- ZnHgSeTe in Pmn21, No. 31: PET-OMAD-S (machine-learned potential) shear modulus (Hill average) 17.32 GPa, Young's modulus (Hill average) 46.36 GPa, Poisson's ratio (Hill average) 0.339, longitudinal speed of sound in a polycrystal 3.176 km/s, transverse speed of sound in a polycrystal 1.569 km/s, elastic Debye temperature 172.9 K
- AuBaF5 in P-1, No. 2: PBEsol shear modulus (Hill average) 8.42 GPa, Young's modulus (Hill average) 21.27 GPa, Poisson's ratio (Hill average) 0.264, longitudinal speed of sound in a polycrystal 2.242 km/s, transverse speed of sound in a polycrystal 1.270 km/s
- AlFe2Si in P4/mmm, No. 123: MACE-MPA-0 (machine-learned potential) shear modulus (Hill average) 129.3 GPa, Young's modulus (Hill average) 325.7 GPa, elastic constant C11 367.4 GPa, elastic constant C12 151.5 GPa, elastic constant C13 159.6 GPa, elastic constant C33 356.1 GPa
- NaAlSiO4 in C2: SevenNet-l3i5 (machine-learned potential) shear modulus (Hill average) 33.93 GPa, Young's modulus (Hill average) 83.97 GPa, highest zone-centre vibration of the computed cell 1029 cm⁻¹, energy relative to the I-4 order with 100% unlike pairs 39.33 meV/atom, Poisson's ratio (Hill average) 0.237, longitudinal speed of sound in a polycrystal 6.357 km/s; vs observed: NaAlSiO4 (nepheline, P63): shear modulus = 28.2 GPa (natural mineral, Southeast Tuva), Young's modulus = 70.1 GPa (natural mineral, Southeast Tuva), Poisson's ratio = 0.24 (natural mineral, Southeast Tuva)
- Zr6PtSn in Pm-3: PET-OMAD-S (machine-learned potential) shear modulus (Hill average) 45.43 GPa, Young's modulus (Hill average) 120.3 GPa, elastic constant C11 206.6 GPa, elastic constant C12 68.12 GPa, elastic constant C44 34.05 GPa, Poisson's ratio (Hill average) 0.325
- Pt3PdCo4 in P-6m2, No. 187: MACE-MPA-0 (machine-learned potential) shear modulus (Hill average) 89.16 GPa, Young's modulus (Hill average) 234.4 GPa, elastic constant C11 352.9 GPa, elastic constant C12 169.9 GPa, elastic constant C13 126.7 GPa, elastic constant C33 348.0 GPa
- AlGaMgSe3Te in P1, No. 1: r2SCAN shear modulus (Hill average) 19.56 GPa, Young's modulus (Hill average) 49.66 GPa, Poisson's ratio (Hill average) 0.270, longitudinal speed of sound in a polycrystal 3.838 km/s, transverse speed of sound in a polycrystal 2.156 km/s
- ZrMn6GaSi5 in P-6m2: SevenNet-0 (machine-learned potential) shear modulus (Hill average) 55.81 GPa, Young's modulus (Hill average) 151.3 GPa, elastic constant C11 220.1 GPa, elastic constant C12 142.1 GPa, elastic constant C13 119.5 GPa, elastic constant C33 406.5 GPa
- Zn2Ca3Sr3 in P2/m, No. 10: PET-OMat-S (machine-learned potential) shear modulus (Hill average) 11.53 GPa, Young's modulus (Hill average) 28.47 GPa, energy relative to the Pmma order -0.095 meV/atom, Poisson's ratio (Hill average) 0.234, longitudinal speed of sound in a polycrystal 3.421 km/s, transverse speed of sound in a polycrystal 2.015 km/s
- orthorhombic MnCu2GeSe4: MACE-MPA-0 (machine-learned potential) shear modulus (Hill average) 16.52 GPa, Young's modulus (Hill average) 44.97 GPa, Poisson's ratio (Hill average) 0.361, longitudinal speed of sound in a polycrystal 3.833 km/s, transverse speed of sound in a polycrystal 1.788 km/s, elastic Debye temperature 211.0 K
- AlCo4Ti5 in P4/mmm, No. 123: EAM (force field) (remark: doubtful: it relaxed to a cell whose proportions differ from the given one's by over 8%) shear modulus (Hill average) 38.86 GPa, Young's modulus (Hill average) 105.1 GPa, elastic constant C11 165.0 GPa, elastic constant C12 75.40 GPa, elastic constant C13 113.3 GPa, elastic constant C33 136.6 GPa
- Cd2MgF6 in P-31m, No. 162: CHGNet 0.3.0 (machine-learned potential) shear modulus (Hill average) 21.45 GPa, Young's modulus (Hill average) 59.06 GPa, elastic constant C11 117.3 GPa, elastic constant C12 77.20 GPa, elastic constant C13 66.53 GPa, elastic constant C33 84.19 GPa
- IrPdNi5 in Imm2: PET-OMat-S (machine-learned potential) shear modulus (Hill average) 81.72 GPa, Young's modulus (Hill average) 216.7 GPa, Poisson's ratio (Hill average) 0.326, longitudinal speed of sound in a polycrystal 5.218 km/s, transverse speed of sound in a polycrystal 2.654 km/s, elastic Debye temperature 385.6 K
- BiLuO4 in P21/c, No. 14: PBEsol shear modulus (Hill average) 46.65 GPa, Young's modulus (Hill average) 123.1 GPa, Poisson's ratio (Hill average) 0.319, longitudinal speed of sound in a polycrystal 4.281 km/s, transverse speed of sound in a polycrystal 2.206 km/s
- NiPd5Co6 in Immm, No. 71: EAM (force field) (remark: doubtful: it relaxed to a cell whose proportions differ from the given one's by over 8%) shear modulus (Hill average) 58.68 GPa, Young's modulus (Hill average) 158.8 GPa, Poisson's ratio (Hill average) 0.353, longitudinal speed of sound in a polycrystal 5.051 km/s, transverse speed of sound in a polycrystal 2.404 km/s, elastic Debye temperature 343.6 K
- Al6Ba4O12S in I-43m, No. 217: r2SCAN shear modulus (Hill average) 39.80 GPa, Young's modulus (Hill average) 103.8 GPa, elastic constant C11 127.2 GPa, elastic constant C12 68.89 GPa, elastic constant C44 49.01 GPa